DFT results

Calculations on CdNi (space group #187) with DFT-PBE (remark: doubtful: it includes the strain energy of another functional's geometry) yield an E_form of 0.22 eV/atom. Calculations on SnSiO3 (space group #13) with DFT-r2SCAN yield a direction-averaged hole mass mh (harmonic mean) of 1.254 m₀. With MACE-MPA-0 (machine-learned potential), we obtain for ZnNiTe2 (space group #160) a cell volume per atom of 26.5 Å3/atom. Calculations on SnMnAg2S4 (space group #121) with DFT-PBE yield a magnetic moment per atom of 0.62 μB per atom. Calculations on Zr2Pb4Sb2O13 (space group #44) (-3.6% [100] uniaxial strain) with DFT-r2SCAN (remark: doubtful) yield a direction-averaged hole mass mh (harmonic mean) of 1.092 m₀ and an E(ε) − E(0) of 13.04 meV atom⁻¹. Calculations on Ga6AlP2As5 (space group Cm) (+0.5% uniaxial strain along [100]) with DFT-PBE yield a cell volume per atom of 22.9 Å3/atom. Calculations on ZnCd3S4 (space group #215) (biaxially strained by +0.5% in the (001) plane) with DFT-PBEsol (remark: doubtful) yield a static relative permittivity of 9.8. Calculations on Sn2Cu5Pd (space group #25) with DFT-PBE yield an E_form of -0.10 eV/atom. With DFT (LDA), we obtain for Mn4SeTe3 (space group #99) (biaxially strained by +0.5% in the (001) plane) a magnetic moment per atom of 0.00 μB per atom. Calculations on InGaAlAs3 (space group Cm) with WC (remark: doubtful: it includes the strain energy of another functional's geometry) yield an E_form of -0.31 eV/atom. Calculations on CdMgCl4 (space group #10) with GW (G₀W₀@PBE) yield a theoretical smallest valence-to-conduction band gap at the same k-point of 6.132 eV. With r²SCAN+rVV10, we obtain for 2H-InCuO2 (space group #194) (biaxially strained by -3.6% in the (0001) plane) an E(ε) − E(0) of 24.07 meV atom⁻¹ and an average of the two in-plane principal stresses (tension taken as positive) of -8.310 GPa. Calculations on W4S5Te3 (space group #6) with HSE06@PBE yield a theoretical energy gap of 0.82 eV. Calculations on CuAsF4 (space group Cmmm) (at 8 GPa) with DFT-PBE (remark: doubtful) yield a N(E) within ~0.2 eV of EF of 0.447 states/eV per atom. With DFT-PBE, we obtain for LuIn2Bi2As (space group P-6m2) (at 0.5 GPa) a N(E) within ~0.2 eV of EF of 0.054 states/eV per atom. With DFT (LDA), we obtain for a sheet of YVS6 (remark: not the ground state; doubtful) a N(E) within ~0.2 eV of EF of 0.314 states/eV per atom. Calculations on RuNiSm2O6 (space group #14) with PBE+U yield an E_form of -2.64 eV/atom. With HSE06@PBE, we obtain for PbSi2N4 (space group #11) a theoretical smallest valence-to-conduction band gap at the same k-point of 2.280 eV. Calculations on Bi2RuFeO6 (space group R3) (+3% biaxial strain in the (0001) plane, other dimensions held) with DFT-PBEsol yield an average nearest-neighbor distance of 2.094 Å, a distance from ruthenium to the closest atom in its first coordination shell of 2.052 Å and a longest Ru bond length in the first coordination shell of 2.052 Å. Calculations on Ni3PtSiGe3 (space group #6) with DFT-PBEsol yield an E_form of -0.45 eV/atom. With PET-MAD-S 1.6 (machine-learned potential), we obtain for Au2LiRb (space group #123) (pressure: 8 GPa) a cell volume per atom of 19.2 Å3/atom. Calculations on Al2RhOs (space group #225) with DFT-r2SCAN yield a c44 of 138.0 GPa, a VRH Poisson's ratio of 0.255, a polycrystalline longitudinal sound velocity of 6.210 km s⁻¹, an isotropic aggregate VS of 3.562 km s⁻¹ and a ΘD (elastic) of 497.0 K. When GaLaO3 (orthorhombic perovskite, Pnma) is measured, the band gap is 4.4 eV. With DFT-HSE06, we obtain for rhombohedral GaLaO3 a theoretical energy gap of 5.09 eV. With PET-OMAD-S (machine-learned potential), we obtain for CdLi (space group #227) (same cell size and shape as LiAl) an incompressibility of 75 GPa.